DFT results

r²SCAN+rVV10 predicts that an isolated Ru adatom on Cu(100) whose top layer contains Pb at a fraction of 1/4 (remark: the adatom is metastable, as it's lower once it enters or rearranges the surface; the added element's arrangement is assumed) has an energy change on swapping places with a surface atom of -1.714 eV.
PBEsol gives a lone molybdenum adatom on a pseudomorphic Co monolayer film on Ru(0001) (remark: the adatom is metastable, as it's lower once it enters or rearranges the surface; it's partly embedded in the top layer; the added element's arrangement is assumed) an energy change on swapping places with a surface atom of -0.390 eV.
r²SCAN+rVV10 gives an isolated Mo adatom on Ta(110) whose top layer contains In at a fraction of 1/4 (remark: the added element's arrangement is assumed) an energy change on swapping places with a surface atom of -1.874 eV.
r²SCAN+rVV10 gives a single adsorbed Mo atom on Mo(110) surface-alloyed with Pd to 25% of the top layer (remark: the added element's arrangement is assumed) an energy change on swapping places with a surface atom of -1.585 eV.